AlSb in I-4m2, neutral Sb-on-Al antisite, under +1.6% of biaxial strain in the (001) plane, 54-atom cell, Al-rich; PBEsol (remark: doubtful); E_form 1.7 eV
TaGe₂Sb in R3m, No. 160; PBE; calculated electronic band gap 0.0 eV
ordered Si₀.₅Ge₀.₅(112̄0) in P3̄m1, No. 164, H-terminated 7.9 Å slab; PBE; nucleus-to-nucleus film thickness excluding hydrogen atoms 6.000 Å; d_min (non-H atoms only) 2.364 Å
NbScS₂Se₂ in Pm, No. 6; PBE+D3(BJ); lattice constant a 5.772 Å; b 3.527 Å; c-axis length 6.230 Å; ρ_calc 4.713 g/cm³; mean nearest-neighbour distance 2.502 Å; average distance from Sc to its 6 nearest neighbors 2.596 Å